Calculated properties

Q: What does r²SCAN+rVV10 give for La,Ce-codoped t-HfO₂ (P42/nmc) with 12.5% La and 6.25% Ce on the cation sublattice and 3.12% of O sites vacant for charge compensation (fully relaxed Hf₂₆La₄Ce₂O₆₂ supercell, one special quasi-random structure) (remark: the tetragonal cell is distorted, and is tetragonal only on average)?
A: The effective number of nearest neighbors of O is 3.3 and the mean bond length around O is 2.160 Å.

Q: What does r²SCAN+rVV10 give for orthorhombic antipolar Hf₀.₅Zr₀.₅O₂ (space group No. 61, Pbca) containing germanium on 25% of its cation sites (fully relaxed Hf₁₂Zr₁₂Ge₈O₆₄ supercell, one special quasi-random structure)?
A: The effective number of nearest neighbors of O is 2.9 and the mean bond length around O is 2.042 Å.